DFT (r2SCAN) predicts that Cs4CdPb3Br12 [Im-3m, no. 229] ((001) biaxial strain, ε = +1.2%) has a theoretical density of 4.549 g/cm^3, an avg. NN distance rNN of 3.134 Å, a minimum first-shell distance around Cs of 4.145 Å, a distance from Cs to its farthest first-shell neighbor of 4.180 Å and a strain perpendicular to the (001) plane of -0.452 %.